Simulation summary

Q: What does PBEsol+SOC give for the (110) surface of SrLaCoH6 (F-43m) (7.7 Å film)?
A: The density of states within about 0.2 eV of the Fermi energy is 0.385 states/eV per atom, the maximum local spin moment is 0.302 μB and the largest single-atom μ_orb (magnitude) is 0.010 μB.

Q: What does r²SCAN+SOC give for a neutral Zr vacancy (site 1 of 2) in Zr3Pd12In (P4/mmm) (32-atom cell, from the pure elements) (remark: doubtful: it includes the strain energy of another functional's geometry)?
A: The E_f is 4.6 eV.

Q: What does DFT-PBEsol give for LaSc5Al4 (P4/mmm)?
A: The density of states within about 0.2 eV of the Fermi energy is 0.589 states/eV per atom, the Hill shear modulus is 40.64 GPa, the modulus of elasticity (Hill average) is 100.7 GPa, the elastic tensor component C11 is 94.49 GPa, the elastic tensor component C12 is 45.04 GPa and the elastic tensor component C13 is 54.94 GPa.

Q: What does HSE06+SOC give for neutral Sn_i in Cs2SnHgBr6 (Fm-3m) (periodic cell with 40 atoms) (remark: doubtful)?
A: The total magnetic moment per cell is 1.991 μB.

Q: What does BEEF-vdW give for UAuSn (P6_3/mmc) (remark: doubtful: it includes the strain energy of another functional's geometry)?
A: The E_f is -0.2 eV/atom.

Task: estimate the DFT (r2SCAN) result for the (11-20) surface of K3LaBr6 (R-3) (4.1 Å film).
Answer: electron affinity χ 3.3 eV

Q: What does HSE12 give for a (110)-oriented film of YScAgCu (thickness t ≈ 10 Å)?
A: The work function is 3.5 eV.

Task: estimate the r²SCAN+rVV10 result for PtNi2Cu3 (0001) (R-3m) (t_film = 12.5 Å) (remark: doubtful).
Answer: degree of spin polarisation around E_F -56.95 %

Task: estimate the vdW-DF3-opt1 result for Sc3Ru2Co (P4/mmm).
Answer: density of states within about 0.2 eV of the Fermi energy 0.717 states/eV per atom

Q: What does MACE-MPA-0 (machine-learned potential) give for LaRhSb2 (100) (P4/nmm) (t_film = 13.1 Å)?
A: The surface energy per unit area is 0.6 J/m2.

Task: estimate the DFT-PBEsol result for Sn_As (5-fold site) in La2Pd4As3Te (C222) (sublattice concentration 1/9).
Answer: substitutional energy 0.2 eV

Q: What does DFT (r2SCAN) give for Ba2MnNiAs2N (P1) (remark: doubtful)?
A: The mass per unit volume is 5.960 g/cm3, the avg. NN distance r_NN is 2.308 Å, the nearest-neighbor distance averaged over Ni atoms is 1.819 Å and the nearest-neighbor distance averaged over Mn atoms is 1.802 Å.

Q: What does mBEEF give for Se_S in 3R beta-CuCNS (sublattice concentration 1/8) (remark: doubtful: it includes the strain energy of another functional's geometry)?
A: The substitutional energy is 0.5 eV.

Task: estimate the r²SCAN+SOC result for Sc4IrCuAuIn (P2/m) (remark: doubtful: it includes the strain energy of another functional's geometry).
Answer: E_f -0.7 eV/atom

Q: What does HISS give for a (100)-oriented film of Mg2LaSnGe (thickness ≈ 9 Å, Cd substituted for the outermost Mg)?
A: The computed band gap is 0.0 eV.

Task: estimate the hybrid DFT (HSE06) result for MgHgZn2S4 (Cm).
Answer: mass per unit volume 4.554 g/cm3, avg. NN distance r_NN 2.388 Å, lattice constant a 14.73 Å, cell length b 3.960 Å, c 6.827 Å and lattice angle β of the conventional cell 117.6 °

Task: estimate the DFT (r2SCAN) result for In_Po in PoSe3 (Im-3m) (sublattice concentration 1/16) (remark: doubtful: the cells may differ in a second way, such as a distortion that only some of them made, so their differences needn't come from the stated change).
Answer: substitutional energy -1.9 eV

Q: What does hybrid DFT (HSE06) give for the (010) surface of ScZr5Rh6 (Cmmm) (6.9 Å film)?
A: The computed band gap is 0.0 eV.

Task: estimate the DFT-PBEsol result for W3RuIr2 (101) (P4/mmm) (t_film = 5.4 Å).
Answer: density of states within about 0.2 eV of the Fermi energy 0.836 states/eV per atom

Q: What does DFT (r2SCAN) give for Ge substituting for Al in Sr3TaAl2O9 (P-3m1) (1 in 6)?
A: The substitutional energy is 1.9 eV.

Q: What does DFT (r2SCAN) give for neutral V_Sb (site 4 of 7) in InGa3Al3Sb7 (P1) (supercell size: 28 atoms, reference: pure elements)?
A: The E_f is 3.3 eV.

Q: What does hybrid DFT (HSE06) give for a neutral Ni vacancy in PtNiAl2 (I-4m2) (36-atom cell)?
A: The density of states within about 0.4 eV of the Fermi energy is 0.191 states/eV per atom.

Task: estimate the DFT (r2SCAN) result for neutral Zn_Co in spinel ZnCo2O4 (supercell size: 28 atoms, reference: pure elements).
Answer: E_f 0.8 eV

Task: estimate the DFT-PBEsol result for neutral Zr_As in ZrIrAs (Imm2) (supercell size: 24 atoms, reference: pure elements).
Answer: E_f 1.1 eV

Q: What does DFT (LDA) give for Zr8In2C3N3 (P-3m1)?
A: The density of states within about 0.4 eV of the Fermi energy is 0.276 states/eV per atom.

Task: estimate the mBEEF result for Sn_Hf in Ti3HfCN3 (Pm-3m) (sublattice concentration 1/4).
Answer: density of states within about 0.4 eV of the Fermi energy 0.380 states/eV per atom

Experiment gives undoped SiC (15R, R3m) a band gap of 3.0 eV (indirect).
Task: estimate the hybrid DFT (HSE06) result for Pb substituting for Si (site 5 of 5) in 15R-SiC (R3m) (1 in 35).
Answer: computed largest energy gap near the Fermi level 2.938 eV and computed gap between the highest occupied and lowest unoccupied levels 2.938 eV

Task: estimate the HSE12s result for Mg3PtAu2 (110) (P4/mmm) (t_film = 9.0 Å).
Answer: work function 4.1 eV

Q: What does hybrid DFT (HSE06) give for neutral V_Ni (next to 2 Fe, 2 Mn, 4 Ni and 4 Pd) in Mn2FePd3Ni6 (Amm2) (supercell size: 24 atoms, reference: pure elements) (remark: doubtful: it includes the strain energy of another functional's geometry)?
A: The E_f is 1.8 eV.

Task: estimate the SG4 result for Nb5Se4 (I4/m).
Answer: density of states within about 0.2 eV of the Fermi energy 0.562 states/eV per atom

Q: What does DFT-PBEsol give for CrAl2 (001) (I4_1/amd) (t_film = 11.5 Å)?
A: The density of states within about 0.2 eV of the Fermi energy is 0.654 states/eV per atom, the degree of spin polarisation around E_F is 21.97 % and the maximum local spin moment is 2.857 μB.

Task: estimate the vdW-DF3-opt2 result for S_Se in PbSe2 (I4/mcm) (sublattice concentration 1/16).
Answer: computed gap between the highest occupied and lowest unoccupied levels 0.000 eV